{"compound": "monoclinic HfO2", "space_group": "P21/c", "system": "Si on Hf's site next to interstitial O, charge -2, on the O site with 3 Hf at 2.04 to 2.14 Å, atom: Hf with 8 O at 2.04 to 2.34 Å, 1.9 Å from the defect", "method": "PBEsol ΔSCF on r2SCAN geometries", "remark": "such values missed their lab check, which had only other elements; the frozen core may make Hf's shifts 10 to 20% too large", "ΔE_B(Hf 4f) relative to the perfect crystal [eV]": -0.50}
{"compound": "HfZrO4", "space_group": "Pc", "system": "vacancy of Hf next to a vacancy of O, polar orthorhombic phase, Hf and Zr in alternate (001) planes, charge -2, on the O site with 2 Hf at 2.04 to 2.13 Å and 1 Zr at 2.17 Å, atom: Hf with 6 O at 2.00 to 2.23 Å, 2.3 Å from the defect", "method": "r2SCAN ΔSCF", "remark": "such values missed their lab check, which had only other elements; the frozen core may make Hf's shifts 10 to 20% too large", "ΔE_B(Hf 4f) relative to the perfect crystal [eV]": -0.17, "initial-state term of ΔE_B(Hf 4f) (defective minus perfect crystal) [eV]": -0.18, "final-state term of the Hf 4f CLS (referenced to the defect-free bulk) [eV]": 0.01}